formula, theory, remark, result
(201)[010] STGB in rutile SnO₂, r2SCAN, may depend on the cell's size, minimum O-O distance 2.44 Å; shortest O-Sn distance 1.99 Å; minimum Sn-Sn distance 3.09 Å
Σ17 (410)[001] symmetric tilt grain boundary in rutile TiO2, r2SCAN, may depend on the cell's size, minimum O-O distance 2.42 Å; shortest O-Ti distance 1.72 Å; minimum Ti-Ti distance 2.95 Å